Calculations on Nb12SeS3 [No. 202] with SevenNet-l3i5 (machine-learned potential) (remark: doubtful: the cell and its end members may not have kept one structure) yield an energy of mixing from Nb3S and Nb3Se in the Pm-3n structure of -0.278 meV/atom.